First-principles data

We ran PBEsol on BaSrTi2O6 in Pmma (2 + 2 superlattice) and found that its mean Sr–neighbor distance (12 nearest neighbors) is 2.766 Å.